r2SCAN run on orthorhombic Y₃PtSi₃ [Imm2, orthorhombic] finished: mean Bader charge (Y) = 1.65 e, mean Bader charge (Pt) = -2.13 e, mean Bader charge (Si) = -0.94 e
r2SCAN run on rhombohedral LaCo₂Ga [R-3m, rhombohedral] finished: mean Bader charge (La) = 1.33 e, mean Bader charge (Co) = -0.46 e, mean Bader charge (Ga) = -0.41 e
r2SCAN+rVV10 run on Y2SiI2 [P-3m1] finished: mean Bader charge (Y) = 1.78 e, mean Bader charge (Si) = -2.13 e, mean Bader charge (I) = -0.71 e
r2SCAN+rVV10 run on monoclinic Rh₂Bi₅ [C2/c, monoclinic] finished: mean Bader charge (Rh) = -0.60 e, mean Bader charge (Bi) = 0.24 e
r2SCAN run on Pd7AuGa2 [I4/mmm] finished: mean Bader charge (Pd) = -0.17 e, mean Bader charge (Au) = -0.17 e, mean Bader charge (Ga) = 0.68 e
r2SCAN run on orthorhombic La₂AgGa₃ [Fmmm, orthorhombic] finished: mean Bader charge (La) = 1.49 e, mean Bader charge (Ag) = -0.80 e, mean Bader charge (Ga) = -0.73 e
r2SCAN run on monoclinic KDyP₄O₁₂ [C2/c, monoclinic] finished: mean Bader charge (K) = 0.90 e, mean Bader charge (Dy) = 2.38 e, mean Bader charge (P) = 3.88 e, mean Bader charge (O) = -1.57 e
r2SCAN run on ScRhPtAl [F-43m] finished: mean Bader charge (Sc) = 1.63 e, mean Bader charge (Rh) = -1.33 e, mean Bader charge (Pt) = -2.08 e, mean Bader charge (Al) = 1.78 e